TASK run on O vacancy decorated with 2 H atoms in the interfacial region of HfO2/SiO2 on Si0.75Ge0.25(001) strained to Si, 1.3 Å into the amorphous SiO2 from interface 1, the upper (001) face of Si0.75Ge0.25 against SiO2 (remark: one site in one model; shallow levels aren't counted) finished: stable charge state for EF from EV to EC in Si0.75Ge0.25 = 0.00 e